First-principles data

single H trapped in an O vacancy in amorphous In₂O₃ (150-atom models), averaged over sites | DD-PBE0 (remark: a learned potential made the glass; not checked against measurements; leaves out levels buried in the valence band, so may be too shallow; some of its traps are shallow in r2SCAN, and may ionise in a larger cell) | filled KS defect level referenced to the conduction-band minimum, charge -1: -0.95 eV
interstitial H in amorphous In-Ti-O with an In/Ti atomic ratio of 5/1, averaged over sites | DFT (r2SCAN) (remark: a learned potential made the glass; not checked against measurements; leaves out levels buried in the valence band, so may be too shallow; some of its traps are shallow in r2SCAN, and may ionise in a larger cell) | εKS − ε_CBM for the occupied defect state, charge -1, hydroxyl with two trapped electrons beside it: -0.50 eV